Simulation summary

crystal & space group & functional & result \\
\hline
Ga$_5$AlP$_5$N & Cm & PBEsol & ρ$_{calc}$ 4.120 g/cm³; mean nearest-neighbour (NN) spacing 2.219 Å; lattice parameter along the a axis 13.89 Å; cell parameter along the b axis 3.709 Å; unit-cell edge length c 8.859 Å; ∠(a, c) of the conventional cell 105.9 degrees \\
Sc$_2$Ge$_2$Se$_2$S$_3$ & P3m1 & rVV10 & ρ$_{calc}$ 4.006 g/cm³; mean nearest-neighbour (NN) spacing 2.676 Å; lattice parameter along the a axis 3.873 Å; unit-cell edge length c 15.62 Å; mean interatomic distance between selenium and its 3 nearest neighbouring atoms 2.729 Å; mean interatomic distance between sulfur and its 3 nearest neighbouring atoms 2.672 Å \\
Al$_5$InPAs$_5$ & Pm & r2SCAN & ρ$_{calc}$ 3.894 g/cm³; mean nearest-neighbour (NN) spacing 2.443 Å; lattice parameter along the a axis 6.989 Å; cell parameter along the b axis 4.036 Å; unit-cell edge length c 9.906 Å; ∠(a, c) of the conventional cell 90.03 degrees \\
Sn$_3$GeAsS$_2$Cl & Pm & rev-vdW-DF2 & ρ$_{calc}$ 4.995 g/cm³; mean nearest-neighbour (NN) spacing 2.591 Å; lattice parameter along the a axis 4.499 Å; cell parameter along the b axis 3.972 Å; unit-cell edge length c 11.22 Å; ∠(a, c) of the conventional cell 90.02 degrees \\
Cs3RbAs4O8 & Pm & r2SCAN & ρ$_{calc}$ 4.306 g/cm³; mean nearest-neighbour (NN) spacing 2.047 Å; lattice parameter along the a axis 7.709 Å; cell parameter along the b axis 5.579 Å; unit-cell edge length c 8.186 Å; ∠(a, c) of the conventional cell 92.83 degrees \\
Ca$_2$TiNbO$_6$ & P4/mmm & PBEsol & ρ$_{calc}$ 4.382 g/cm³; mean nearest-neighbour (NN) spacing 2.112 Å; lattice parameter along the a axis 5.529 Å; unit-cell edge length c 3.928 Å; mean interatomic distance between calcium and its 12 nearest neighbouring atoms 2.769 Å \\
Ba$_2$SrHf$_2$TiO$_9$ & Cmmm & PBE & ρ$_{calc}$ 7.151 g/cm³; mean nearest-neighbour (NN) spacing 2.191 Å; lattice parameter along the a axis 5.833 Å; cell parameter along the b axis 17.48 Å; unit-cell edge length c 4.150 Å; mean interatomic distance between titanium and its 6 nearest neighbouring atoms 2.012 Å \\
K$_2$RbAu$_3$Sb$_2$ & R3m & PBEsol & ρ$_{calc}$ 6.782 g/cm³; mean nearest-neighbour (NN) spacing 3.030 Å; lattice parameter along the a axis 6.256 Å; unit-cell edge length c 21.63 Å; mean interatomic distance between rubidium and its 14 nearest neighbouring atoms 3.685 Å; mean interatomic distance between potassium and its 14 nearest neighbouring atoms 3.841 Å \\
KRbSn2O3 & R-3m & PBEsol & ρ$_{calc}$ 4.403 g/cm³; mean nearest-neighbour (NN) spacing 2.324 Å; lattice parameter along the a axis 6.048 Å; unit-cell edge length c 14.64 Å; mean interatomic distance between rubidium and its 6 nearest neighbouring atoms 3.001 Å; mean interatomic distance between potassium and its 6 nearest neighbouring atoms 3.024 Å \\
NiPt3As8 & R-3 & PBEsol & ρ$_{calc}$ 9.956 g/cm³; mean nearest-neighbour (NN) spacing 2.415 Å; lattice parameter along the a axis 8.375 Å; unit-cell edge length c 10.24 Å; mean interatomic distance between platinum and its 6 nearest neighbouring atoms 2.490 Å; mean interatomic distance between nickel and its 6 nearest neighbouring atoms 2.397 Å \\
ordered Hf$_{0.25}$Ti$_{0.75}$N & Pm$\bar{3}$m & PBEsol & ρ$_{calc}$ 7.909 g/cm³; mean nearest-neighbour (NN) spacing 2.149 Å; lattice parameter along the a axis 4.298 Å; mean interatomic distance between hafnium and its 6 nearest neighbouring atoms 2.149 Å; mean interatomic distance between titanium and its 6 nearest neighbouring atoms 2.149 Å \\
ordered Ga$_{0.25}$Sc$_{0.625}$In$_{0.125}$N & P1 & PBE & ρ$_{calc}$ 4.543 g/cm³; mean nearest-neighbour (NN) spacing 2.049 Å; lattice parameter along the a axis 5.996 Å; cell parameter along the b axis 6.021 Å; unit-cell edge length c 7.134 Å; mean interatomic distance between indium and its 4 nearest neighbouring atoms 2.173 Å \\
GaTaO4 & Cmc21 & PBE & ρ$_{calc}$ 6.714 g/cm³; mean nearest-neighbour (NN) spacing 1.906 Å; lattice parameter along the a axis 3.728 Å; cell parameter along the b axis 16.15 Å; unit-cell edge length c 5.172 Å; mean interatomic distance between gallium and its 7 nearest neighbouring atoms 2.319 Å \\
Ag$_3$In$_2$BiO$_6$ & C2/m & PBE & ρ$_{calc}$ 7.223 g/cm³; mean nearest-neighbour (NN) spacing 2.140 Å; lattice parameter along the a axis 5.974 Å; cell parameter along the b axis 10.35 Å; unit-cell edge length c 6.687 Å; ∠(a, c) of the conventional cell 107.4 degrees \\
TiGe$_3$O$_8$ & Immm & PBE & ρ$_{calc}$ 5.439 g/cm³; mean nearest-neighbour (NN) spacing 1.911 Å; lattice parameter along the a axis 5.868 Å; cell parameter along the b axis 6.384 Å; unit-cell edge length c 6.418 Å; mean interatomic distance between germanium and its 6 nearest neighbouring atoms 1.925 Å \\
ordered Sr$_{1.5}$Ca$_{2.5}$InBi & Fmm2 & r2SCAN & ρ$_{calc}$ 4.204 g/cm³; mean nearest-neighbour (NN) spacing 3.274 Å; lattice parameter along the a axis 10.11 Å; cell parameter along the b axis 10.12 Å; unit-cell edge length c 17.16 Å; mean interatomic distance between calcium and its 12 nearest neighbouring atoms 3.730 Å \\